Calculated properties

Q: What does DFT (PBEsol) give for randomly placed S atoms on Al sites in Al (Fm-3m) (2.9 per 100 lattice sites) (remark: many defects may have changed form on relaxing)?
A: The smallest nearest-neighbour separation between sulfur atoms is 2.95 Å, the d_min(S–Al) is 2.31 Å and the smallest nearest-neighbour separation between aluminum atoms is 2.67 Å.